Calculated properties

Crystal & Symmetry & Method & Result \\
\hline
Pd$_7$PtAu$_4$ & P$\bar{1}$ & r²SCAN & plasma frequency 3.87 eV; rms Fermi velocity ⟨v_F²⟩^(1/2) 2.87 ×10⁵ m/s; product of electrical resistivity ρ and carrier mean free path λ 12.1 ×10⁻¹⁶ Ω m²; minimum plasma frequency 3.64 eV; largest principal plasma frequency 4.17 eV; resistivity × MFP along the best axis 11.0 ×10⁻¹⁶ Ω m² \\
Zr$_2$V$_3$Si$_4$ & P2$_1$/c & r²SCAN & plasma frequency 2.74 eV; rms Fermi velocity ⟨v_F²⟩^(1/2) 3.03 ×10⁵ m/s; product of electrical resistivity ρ and carrier mean free path λ 21.1 ×10⁻¹⁶ Ω m²; minimum plasma frequency 2.54 eV; largest principal plasma frequency 2.95 eV; resistivity × MFP along the best axis 19.1 ×10⁻¹⁶ Ω m² \\
TiCoZnAl & F$\bar{4}$3m & r²SCAN & plasma frequency 0.84 eV; rms Fermi velocity ⟨v_F²⟩^(1/2) 2.06 ×10⁵ m/s; product of electrical resistivity ρ and carrier mean free path λ 160 ×10⁻¹⁶ Ω m² \\
Ta$_2$NbP & Cmcm & r²SCAN & plasma frequency 3.92 eV; rms Fermi velocity ⟨v_F²⟩^(1/2) 4.87 ×10⁵ m/s; product of electrical resistivity ρ and carrier mean free path λ 16.6 ×10⁻¹⁶ Ω m²; minimum plasma frequency 3.83 eV; largest principal plasma frequency 4.02 eV; resistivity × MFP along the best axis 16.3 ×10⁻¹⁶ Ω m² \\
GaHf2Te4 & C2/m & r²SCAN+rVV10 & plasma frequency 2.94 eV; rms Fermi velocity ⟨v_F²⟩^(1/2) 5.39 ×10⁵ m/s; product of electrical resistivity ρ and carrier mean free path λ 31.3 ×10⁻¹⁶ Ω m²; minimum plasma frequency 1.86 eV; largest principal plasma frequency 3.49 eV; resistivity × MFP along the best axis 21.8 ×10⁻¹⁶ Ω m² \\
Ni$_2$MnSe$_6$ & C2/m & r²SCAN+rVV10 & plasma frequency 2.45 eV; rms Fermi velocity ⟨v_F²⟩^(1/2) 4.03 ×10⁵ m/s; product of electrical resistivity ρ and carrier mean free path λ 35.1 ×10⁻¹⁶ Ω m²; minimum plasma frequency 2.36 eV; largest principal plasma frequency 2.55 eV; resistivity × MFP along the best axis 34.2 ×10⁻¹⁶ Ω m² \\
La$_6$Sb$_2$Te$_3$S & C2/m & r²SCAN+rVV10 & plasma frequency 2.17 eV; rms Fermi velocity ⟨v_F²⟩^(1/2) 4.06 ×10⁵ m/s; product of electrical resistivity ρ and carrier mean free path λ 45.0 ×10⁻¹⁶ Ω m²; minimum plasma frequency 1.81 eV; largest principal plasma frequency 2.53 eV; resistivity × MFP along the best axis 33.6 ×10⁻¹⁶ Ω m² \\
CrNi$_2$Rh$_5$ & I4/mmm & r²SCAN & plasma frequency 5.80 eV; rms Fermi velocity ⟨v_F²⟩^(1/2) 4.13 ×10⁵ m/s; product of electrical resistivity ρ and carrier mean free path λ 6.48 ×10⁻¹⁶ Ω m²; minimum plasma frequency 5.38 eV; largest principal plasma frequency 6.00 eV; resistivity × MFP along the best axis 6.04 ×10⁻¹⁶ Ω m² \\
NdNiAl & P$\bar{6}$2m & r²SCAN & plasma frequency 3.07 eV; rms Fermi velocity ⟨v_F²⟩^(1/2) 3.07 ×10⁵ m/s; product of electrical resistivity ρ and carrier mean free path λ 18.1 ×10⁻¹⁶ Ω m²; minimum plasma frequency 2.45 eV; largest principal plasma frequency 4.03 eV; resistivity × MFP along the best axis 10.8 ×10⁻¹⁶ Ω m² \\
VPd$_6$Al & P4/mmm & r²SCAN & plasma frequency 3.30 eV; rms Fermi velocity ⟨v_F²⟩^(1/2) 3.22 ×10⁵ m/s; product of electrical resistivity ρ and carrier mean free path λ 16.3 ×10⁻¹⁶ Ω m²; minimum plasma frequency 2.12 eV; largest principal plasma frequency 3.76 eV; resistivity × MFP along the best axis 13.2 ×10⁻¹⁶ Ω m² \\
GdCo2Si2 & I4/mmm & r²SCAN & plasma frequency 3.15 eV; rms Fermi velocity ⟨v_F²⟩^(1/2) 3.60 ×10⁵ m/s; product of electrical resistivity ρ and carrier mean free path λ 20.1 ×10⁻¹⁶ Ω m²; minimum plasma frequency 3.10 eV; largest principal plasma frequency 3.17 eV; resistivity × MFP along the best axis 19.2 ×10⁻¹⁶ Ω m² \\
La3PSe2 & Immm & r²SCAN+rVV10 & plasma frequency 4.41 eV; rms Fermi velocity ⟨v_F²⟩^(1/2) 6.90 ×10⁵ m/s; product of electrical resistivity ρ and carrier mean free path λ 17.9 ×10⁻¹⁶ Ω m²; minimum plasma frequency 3.96 eV; largest principal plasma frequency 4.83 eV; resistivity × MFP along the best axis 15.3 ×10⁻¹⁶ Ω m² \\
Rh8Al & I4/mmm & r²SCAN & plasma frequency 4.61 eV; rms Fermi velocity ⟨v_F²⟩^(1/2) 3.11 ×10⁵ m/s; product of electrical resistivity ρ and carrier mean free path λ 8.02 ×10⁻¹⁶ Ω m²; minimum plasma frequency 4.48 eV; largest principal plasma frequency 4.86 eV; resistivity × MFP along the best axis 7.05 ×10⁻¹⁶ Ω m² \\
ScNi$_4$Si$_2$ & P4$_2$/mnm & r²SCAN & plasma frequency 3.47 eV; rms Fermi velocity ⟨v_F²⟩^(1/2) 2.62 ×10⁵ m/s; product of electrical resistivity ρ and carrier mean free path λ 12.2 ×10⁻¹⁶ Ω m²; minimum plasma frequency 2.99 eV; largest principal plasma frequency 4.29 eV; resistivity × MFP along the best axis 9.08 ×10⁻¹⁶ Ω m² \\
Sc$_4$Fe$_2$In$_5$ & P2/m & r²SCAN & plasma frequency 3.56 eV; rms Fermi velocity ⟨v_F²⟩^(1/2) 3.99 ×10⁵ m/s; product of electrical resistivity ρ and carrier mean free path λ 18.1 ×10⁻¹⁶ Ω m²; minimum plasma frequency 2.75 eV; largest principal plasma frequency 4.58 eV; resistivity × MFP along the best axis 12.0 ×10⁻¹⁶ Ω m² \\
Y$_6$PdTe$_2$ & P$\bar{6}$2m & r²SCAN+rVV10 & plasma frequency 1.99 eV; rms Fermi velocity ⟨v_F²⟩^(1/2) 2.26 ×10⁵ m/s; product of electrical resistivity ρ and carrier mean free path λ 31.3 ×10⁻¹⁶ Ω m²; minimum plasma frequency 1.21 eV; largest principal plasma frequency 2.99 eV; resistivity × MFP along the best axis 14.9 ×10⁻¹⁶ Ω m² \\
Y4RuPd2 & R-3m & r²SCAN & plasma frequency 3.76 eV; rms Fermi velocity ⟨v_F²⟩^(1/2) 4.98 ×10⁵ m/s; product of electrical resistivity ρ and carrier mean free path λ 18.1 ×10⁻¹⁶ Ω m²; minimum plasma frequency 3.74 eV; largest principal plasma frequency 3.79 eV; resistivity × MFP along the best axis 17.7 ×10⁻¹⁶ Ω m² \\
Mo3Cr3Ga2 & Pmm2 & r²SCAN & plasma frequency 2.42 eV; rms Fermi velocity ⟨v_F²⟩^(1/2) 2.65 ×10⁵ m/s; product of electrical resistivity ρ and carrier mean free path λ 24.2 ×10⁻¹⁶ Ω m²; minimum plasma frequency 2.15 eV; largest principal plasma frequency 2.72 eV; resistivity × MFP along the best axis 18.9 ×10⁻¹⁶ Ω m² \\
LaCoGa & C2/m & r²SCAN & plasma frequency 2.25 eV; rms Fermi velocity ⟨v_F²⟩^(1/2) 2.59 ×10⁵ m/s; product of electrical resistivity ρ and carrier mean free path λ 27.9 ×10⁻¹⁶ Ω m²; minimum plasma frequency 2.02 eV; largest principal plasma frequency 2.55 eV; resistivity × MFP along the best axis 24.3 ×10⁻¹⁶ Ω m² \\
Ti4RhN2 & Cmcm & r²SCAN & plasma frequency 3.13 eV; rms Fermi velocity ⟨v_F²⟩^(1/2) 3.36 ×10⁵ m/s; product of electrical resistivity ρ and carrier mean free path λ 17.6 ×10⁻¹⁶ Ω m²; minimum plasma frequency 2.09 eV; largest principal plasma frequency 3.74 eV; resistivity × MFP along the best axis 12.9 ×10⁻¹⁶ Ω m² \\
Ca$_2$Rh$_2$Ge & C2/c & r²SCAN & plasma frequency 2.50 eV; rms Fermi velocity ⟨v_F²⟩^(1/2) 3.47 ×10⁵ m/s; product of electrical resistivity ρ and carrier mean free path λ 29.2 ×10⁻¹⁶ Ω m²; minimum plasma frequency 1.95 eV; largest principal plasma frequency 3.30 eV; resistivity × MFP along the best axis 17.6 ×10⁻¹⁶ Ω m² \\
Ca2Rh3CuAs4 & P-4m2 & r²SCAN & plasma frequency 4.30 eV; rms Fermi velocity ⟨v_F²⟩^(1/2) 4.76 ×10⁵ m/s; product of electrical resistivity ρ and carrier mean free path λ 13.4 ×10⁻¹⁶ Ω m²; minimum plasma frequency 2.86 eV; largest principal plasma frequency 4.86 eV; resistivity × MFP along the best axis 10.7 ×10⁻¹⁶ Ω m² \\
La$_2$Au$_3$Al & Fmmm & r²SCAN & plasma frequency 3.75 eV; rms Fermi velocity ⟨v_F²⟩^(1/2) 4.03 ×10⁵ m/s; product of electrical resistivity ρ and carrier mean free path λ 15.8 ×10⁻¹⁶ Ω m²; minimum plasma frequency 3.68 eV; largest principal plasma frequency 3.78 eV; resistivity × MFP along the best axis 14.4 ×10⁻¹⁶ Ω m² \\
Pd$_2$Au$_2$In & C2/m & r²SCAN & plasma frequency 6.72 eV; rms Fermi velocity ⟨v_F²⟩^(1/2) 9.08 ×10⁵ m/s; product of electrical resistivity ρ and carrier mean free path λ 10.3 ×10⁻¹⁶ Ω m²; minimum plasma frequency 6.42 eV; largest principal plasma frequency 7.08 eV; resistivity × MFP along the best axis 9.48 ×10⁻¹⁶ Ω m² \\
AgCuZnGeTe$_4$ & I$\bar{4}$ & r²SCAN+rVV10 & plasma frequency 0.53 eV; rms Fermi velocity ⟨v_F²⟩^(1/2) 2.86 ×10⁵ m/s; product of electrical resistivity ρ and carrier mean free path λ 535 ×10⁻¹⁶ Ω m²; minimum plasma frequency 0.51 eV; largest principal plasma frequency 0.54 eV; resistivity × MFP along the best axis 531 ×10⁻¹⁶ Ω m² \\
Cs3Pu2ZrSe6 & C2/m & r²SCAN+rVV10 & plasma frequency 0.64 eV; rms Fermi velocity ⟨v_F²⟩^(1/2) 1.04 ×10⁵ m/s; product of electrical resistivity ρ and carrier mean free path λ 159 ×10⁻¹⁶ Ω m²; minimum plasma frequency 0.40 eV; largest principal plasma frequency 0.77 eV; resistivity × MFP along the best axis 114 ×10⁻¹⁶ Ω m² \\
MgScHfS4 & Imma & r²SCAN & plasma frequency 2.85 eV; rms Fermi velocity ⟨v_F²⟩^(1/2) 4.27 ×10⁵ m/s; product of electrical resistivity ρ and carrier mean free path λ 26.7 ×10⁻¹⁶ Ω m²; minimum plasma frequency 2.35 eV; largest principal plasma frequency 3.45 eV; resistivity × MFP along the best axis 19.1 ×10⁻¹⁶ Ω m² \\
Ti$_4$NiZn$_3$ & P4/mmm & r²SCAN & plasma frequency 2.58 eV; rms Fermi velocity ⟨v_F²⟩^(1/2) 3.16 ×10⁵ m/s; product of electrical resistivity ρ and carrier mean free path λ 24.5 ×10⁻¹⁶ Ω m²; minimum plasma frequency 0.92 eV; largest principal plasma frequency 3.09 eV; resistivity × MFP along the best axis 17.3 ×10⁻¹⁶ Ω m² \\
BaCaLa$_2$Ir & P4/mmm & r²SCAN & plasma frequency 2.58 eV; rms Fermi velocity ⟨v_F²⟩^(1/2) 3.65 ×10⁵ m/s; product of electrical resistivity ρ and carrier mean free path λ 28.6 ×10⁻¹⁶ Ω m²; minimum plasma frequency 2.55 eV; largest principal plasma frequency 2.65 eV; resistivity × MFP along the best axis 25.2 ×10⁻¹⁶ Ω m² \\
Mg3Pd3Au2 & Pmmm & r²SCAN & plasma frequency 5.46 eV; rms Fermi velocity ⟨v_F²⟩^(1/2) 9.45 ×10⁵ m/s; product of electrical resistivity ρ and carrier mean free path λ 16.3 ×10⁻¹⁶ Ω m²; minimum plasma frequency 4.98 eV; largest principal plasma frequency 6.02 eV; resistivity × MFP along the best axis 13.3 ×10⁻¹⁶ Ω m² \\
Sr$_2$Ir$_3$ZnSi$_4$ & P$\bar{4}$m2 & r²SCAN & plasma frequency 4.28 eV; rms Fermi velocity ⟨v_F²⟩^(1/2) 4.71 ×10⁵ m/s; product of electrical resistivity ρ and carrier mean free path λ 13.4 ×10⁻¹⁶ Ω m²; minimum plasma frequency 2.81 eV; largest principal plasma frequency 4.85 eV; resistivity × MFP along the best axis 10.5 ×10⁻¹⁶ Ω m² \\
ZnGa$_4$Sn & P6/mmm & r²SCAN & plasma frequency 8.88 eV; rms Fermi velocity ⟨v_F²⟩^(1/2) 12.0 ×10⁵ m/s; product of electrical resistivity ρ and carrier mean free path λ 8.03 ×10⁻¹⁶ Ω m²; minimum plasma frequency 6.64 eV; largest principal plasma frequency 9.82 eV; resistivity × MFP along the best axis 6.82 ×10⁻¹⁶ Ω m² \\